Calculated properties

Calculations on BiHgF<sub>5</sub> [C2/c] with DFT (r2SCAN) yield a nearest-neighbour Bi–F distance of 2.21 Å and a nearest-neighbour Hg–F distance of 2.23 Å. Calculations on ScHfNiRu [F-43m] with DFT (r2SCAN) yield a magnetic polarization J of 0.034 T and a P(E<sub>F</sub>) of -7 %. With DFT (r2SCAN), we obtain for antiperovskite Mn<sub>3</sub>IrN [Pm-3m] an unscreened Drude plasma energy of 3.26 eV, a solar absorptance of an opaque sample of 42 %, a daylight transmission at 10 nm thickness of 20 % and an average interband dielectric loss factor ε″ over the 800–2500 nm band of 38. Calculations on Tm<sub>2</sub>Al<sub>3</sub>Si<sub>2</sub> [C2/m] with DFT (r2SCAN) yield an unscreened Drude plasma energy of 4.48 eV, a minimum unscreened plasma energy over polarizations of 4.03 eV, an energy of the lowest plasmon mode of 15.99 eV, a solar absorptance of an opaque sample of 41 %, a daylight transmission at 10 nm thickness of 15 % and an energy width ΔE of the hyperbolic window of 0.00 eV. With r2SCAN+U, we obtain for Ba<sub>2</sub>CoTiO<sub>6</sub> [C2/m] a computed energy gap of 0.9 eV. With r2SCAN+U+rVV10, we obtain for AgMnI<sub>4</sub> [I-4] an average volume per atom of 36 Å³/atom. Calculations on Cs<sub>3</sub>Ca<sub>2</sub>Br<sub>4</sub>Cl<sub>3</sub> [Immm] with r2SCAN+rVV10 shifted to the HSE06 gap yield a photon energy hν at the 1 per micron onset of direct absorption of 6.09 eV, a computed absorption onset relative to the band gap of 0.12 eV, a photon energy hν at the 10 per micron onset of direct absorption of 6.57 eV, a linear absorption coefficient (direct transitions, 589 nm) of 0.00 per μm and an ideal solar cell efficiency for a 0.5 μm thick absorber with direct absorption only of 0.0 %. With r2SCAN+rVV10 shifted to the HSE06 gap, we obtain for C<sub>16</sub>H<sub>10</sub>F<sub>4</sub>I<sub>2</sub>N<sub>6</sub>O<sub>2</sub> [P-1] a photon energy hν at the 1 per micron onset of direct absorption of 3.79 eV, a computed absorption onset relative to the band gap of 0.26 eV, a photon energy hν at the 10 per micron onset of direct absorption of 4.59 eV, a linear absorption coefficient (direct transitions, 589 nm) of 0.00 per μm and an ideal solar cell efficiency for a 0.5 μm thick absorber with direct absorption only of 0.4 %.